Hf4InSn [P4/mcc] | HSEsol | density of states N(E) averaged over approximately EF ± 0.4 eV: 0.541 states/eV per atom
SrPt2GaAl [I-4m2], Ir substituting for Pt, 1 in 10 | PBEsol | density of states N(E) averaged over approximately EF ± 0.4 eV: 0.466 states/eV per atom
Ir2PdW [P-6m2], Ag on the Pd site, +0.75% (0001) epitaxial strain, dopant fraction 1/9 | PBEsol | density of states N(E) averaged over approximately EF ± 0.4 eV: 0.706 states/eV per atom
anti-CdI2-type ditantalum carbide, Lu on the Ta site, 1 of 18 replaced | r²SCAN+D3(BJ)-ATM | density of states N(E) averaged over approximately EF ± 0.4 eV: 0.329 states/eV per atom
Ca3LaO12Ti4 [Pm], F on the O site (site 4 of 8), 1 of 24 replaced | LDA | density of states N(E) averaged over approximately EF ± 0.4 eV: 0.271 states/eV per atom
BrFe5O8 [Pm], close dopant pair | HSE12s | density of states N(E) averaged over approximately EF ± 0.4 eV: 0.006 states/eV per atom | total spin magnetic moment of the cell: 46 μ_B | largest atomic spin magnetic moment: 4.254 μ_B
Cu2Nb [P63/mmc] | PBEsol | density of states N(E) averaged over approximately EF ± 0.4 eV: 1.085 states/eV per atom | Voigt–Reuss–Hill shear modulus: 79.26 GPa | aggregate Young's modulus Y (VRH): 208.3 GPa | C11: 289.1 GPa | C12: 143.7 GPa | C13: 125.9 GPa
La8As3P3N [R-3m], neutral As-on-P antisite, 30-atom cell | r²SCAN+SOC | density of states N(E) averaged over approximately EF ± 0.4 eV: 0.547 states/eV per atom
Ba2Au3Zn4Ge [P-4m2], Ag substituting for Au (5-fold site), 16.7% Ag | LDA | density of states N(E) averaged over approximately EF ± 0.4 eV: 0.471 states/eV per atom
GeIrNi2 [P4/mmm] | r²SCAN+SOC | density of states N(E) averaged over approximately EF ± 0.4 eV: 0.775 states/eV per atom
Mg2Sr3 [P4/mbm], Ca on the Sr site (4-fold site), 1 of 18 replaced | PBEsol | density of states N(E) averaged over approximately EF ± 0.4 eV: 1.057 states/eV per atom
Al8Fe4Nd [I4/mmm] | mBEEF | density of states N(E) averaged over approximately EF ± 0.4 eV: 0.560 states/eV per atom | spin polarisation in the vicinity of the Fermi level: -13.29 % | largest atomic spin magnetic moment: 2.745 μ_B
MoS4Ta [P-6m2] | r²SCAN-L | density of states N(E) averaged over approximately EF ± 0.4 eV: 0.350 states/eV per atom
MgHfPd2 [P63/mmc] | optB86b-vdW | density of states N(E) averaged over approximately EF ± 0.4 eV: 0.594 states/eV per atom
L11 CuPt [R-3m], Cd on the Pt site, 25% Cd doping | r²SCAN+SOC | density of states N(E) averaged over approximately EF ± 0.4 eV: 0.460 states/eV per atom
CN4Sc5 [I4/m] | PBEsol | density of states N(E) averaged over approximately EF ± 0.4 eV: 0.291 states/eV per atom
Ge5TeY8 [I-4], neutral Y-on-Ge antisite (site 1 of 2), 28 atoms per supercell | HSE06 | density of states N(E) averaged over approximately EF ± 0.4 eV: 0.650 states/eV per atom
AuBiIn [C2/m] | HSEsol | density of states N(E) averaged over approximately EF ± 0.4 eV: 0.298 states/eV per atom
In5PdY3 [P31m] | r²SCAN+SOC | density of states N(E) averaged over approximately EF ± 0.4 eV: 0.315 states/eV per atom
MnNi14V [P4/mmm] | N12 | density of states N(E) averaged over approximately EF ± 0.4 eV: 1.512 states/eV per atom | spin polarisation in the vicinity of the Fermi level: -22.39 % | largest atomic spin magnetic moment: 2.990 μ_B
Ag4Se5Te [I4/m], Bi on the Se site (next to 5 Ag and 1 Te), 1 of 15 replaced | LDA | density of states N(E) averaged over approximately EF ± 0.4 eV: 0.430 states/eV per atom
RuPt4NiSi4 [Pm] | BLYP | density of states N(E) averaged over approximately EF ± 0.4 eV: 0.424 states/eV per atom
Hf5Te8 [C2/m] | vdW-DF-cx | density of states N(E) averaged over approximately EF ± 0.4 eV: 0.496 states/eV per atom
AgCu2O4 [C2/c], Cd on the Cu site, 1 of 8 replaced | N12 | density of states N(E) averaged over approximately EF ± 0.4 eV: 0.415 states/eV per atom
LaMgSi2 [I41/amd] | r²SCAN+SOC | density of states N(E) averaged over approximately EF ± 0.4 eV: 0.245 states/eV per atom
RhSn2 [I4/mcm], Sc on the Sn site, 1 of 16 replaced | optPBE-vdW | density of states N(E) averaged over approximately EF ± 0.4 eV: 0.412 states/eV per atom
AsLa2Se [C2/c] | HISS | density of states N(E) averaged over approximately EF ± 0.4 eV: 0.323 states/eV per atom
Ag2F5Zn [Cc], In on the Zn site, 1 of 4 replaced | GAM (remark: doubtful: the average over energy may be far from the value at the Fermi level itself, and can even change the other way) | density of states N(E) averaged over approximately EF ± 0.4 eV: 0.473 states/eV per atom
InNi5V [P4/mmm], Zn on the Ni site (10-fold site), 1 of 20 replaced | PBEsol | density of states N(E) averaged over approximately EF ± 0.4 eV: 0.762 states/eV per atom
As3HfLaZn [P21/m], neutral As monovacancy (next to 2 Hf, 3 La and 1 Zn), 24 atoms per supercell | HSE06 | density of states N(E) averaged over approximately EF ± 0.4 eV: 0.131 states/eV per atom
Hf2PSe [R3m] | rSCAN | density of states N(E) averaged over approximately EF ± 0.4 eV: 0.542 states/eV per atom
Ge2HfTa2Ti [I4mm], Nb on the Ta site, 1 of 10 replaced | HSE06 | density of states N(E) averaged over approximately EF ± 0.4 eV: 0.383 states/eV per atom